Calculated properties

Compound; System; Method; Remark; Result
Hf-site Si in O-enriched W(110)/m-HfO2(010)/W(110) (+5.6 O/nm²); 2.0 Å off the electrode's outermost plane at interface 1, site: 6 O, 9.4×10¹³ per cm²; r2SCAN meta-GGA; "one site in one model; includes another atom's leaving its site"; "number of electrons transferred from the defect to the electrode (Bader) -0.46; d_min of the Si atom (bond to O) 1.64 angstrom; Q_Bader(Si) 2.31 e"
interstitial O in a heterostructure of monoclinic HfO2(001) between TiN(111) electrodes; 1.3 Å from the outermost atomic plane of the electrode at interface 2, 6.3×10¹³ cm⁻²; HSE06 hybrid DFT; one site in one model; "number of electrons transferred from the defect to the electrode (Bader) -0.77; Q_Bader(O) -1.46 e"
Si on Al's site in a stack of amorphous Al2O3 between Mo(110) electrodes; site in the amorphous Al2O3 film with 4 O bonds, 3.1 Å from the electrode's outermost plane at interface 1, 8.9×10¹³ cm⁻²; LAK; one site in one model; "number of electrons transferred from the defect to the electrode (Bader) 0.39; Q_Bader(Si) 3.35 e"
N-for-O substitution in the Ru(0001)/a-SiO2/Ru(0001) stack (excess O: 1.1 nm⁻²); mixed Ru/Si site (1 Ru, 1 Si), 1.2 Å from the electrode's outermost plane at interface 1, 10.5×10¹³ cm⁻²; DFT (PBEsol); "one site in one model; the defect moves or rebonds away from this site"; "number of electrons transferred from the defect to the electrode (Bader) -0.17; Q_Bader(N) -1.42 e"
interstitial H in a stack of orthorhombic Hf0.5Zr0.5O2 between W(001) electrodes with 6.0 more O per nm²; 0.9 Å from the outermost atomic plane of the electrode at interface 2, 7.5×10¹³ cm⁻²; HSE06 hybrid DFT; one site in one model; "number of electrons transferred from the defect to the electrode (Bader) -0.35; Q_Bader(H) -0.45 e"
interstitial H in a heterostructure of monoclinic ZrO2(010) between TiN(001) electrodes; inside the monoclinic ZrO2 film, 9.2 Å off the outer plane of electrode atoms at interface no. 2, 9.2×10¹³ defects per square centimeter; HSE06 hybrid DFT; "one site in one model; the defect moves or rebonds away from this site"; "number of electrons transferred from the defect to the electrode (Bader) -0.32; d_min of the H atom (bond to Zr) 2.12 angstrom; Q_Bader(H) -0.62 e"
an O vacancy in a stack of amorphous Al2O3 between TiN(001) electrodes with 5.2 more O per nm²; 3.9 Å from the electrode's outer plane at interface 1, in the amorphous Al2O3, at a site bonded to 3 Al, 8.6×10¹³ per cm²; r2SCAN meta-GGA; one site in one model; "number of electrons transferred from the defect to the electrode (Bader) 0.86; shortest distance across the vacancy, Al-Al 3.20 angstrom"
oxygen interstitial in an amorphous HfO2 capacitor stack with Pt(111) electrodes; 1.9 Å from the outermost atomic plane of the electrode at interface 2, 9.9×10¹³ cm⁻²; HSE06 hybrid DFT; "one site in one model; run without spin"; "number of electrons transferred from the defect to the electrode (Bader) -0.84; Q_Bader(O) -1.16 e"
Al-for-Zr substitution in a metal-insulator-metal structure of orthorhombic Hf0.5Zr0.5O2 with TiN(111) contacts; 2.8 Å off the electrode's outermost plane at interface 1, site: 6 O, 6.3×10¹³ per cm²; HSE06 hybrid DFT; "one site in one model; run without spin"; "number of electrons transferred from the defect to the electrode (Bader) -0.33; Q_Bader(Al) 1.57 e"
an O vacancy in a stack of amorphous SiO2 between W(110) electrodes with 1.8 more O per nm²; 1.7 Å from the electrode's outer plane at interface 1, at a site bonded to 1 Si + 2 W, 8.8×10¹³ per cm²; LAK; "one site in one model; unstable Bader basins"; number of electrons transferred from the defect to the electrode (Bader) 0.35
H-for-O substitution in the Mo(110)/a-SiO2/Mo(110) stack (excess O: 1.8 nm⁻²); mixed Mo/Si site (2 Mo, 1 Si), 1.1 Å from the electrode's outermost plane at interface 1, 8.9×10¹³ cm⁻²; HSE06 hybrid DFT; "one site in one model; the defect moves or rebonds away from this site"; "number of electrons transferred from the defect to the electrode (Bader) -0.02; Q_Bader(H) -0.46 e"
C_O in the TaN(001)/a-Al2O3/TaN(001) stack with 4.8 excess O per nm²; mixed Al/Ta site (2 Al, 1 Ta), 2.1 Å from the electrode's outermost plane at interface 1, 8.0×10¹³ cm⁻²; DFT (PBEsol); one site in one model; "number of electrons transferred from the defect to the electrode (Bader) -0.25; Q_Bader(C) -1.73 e"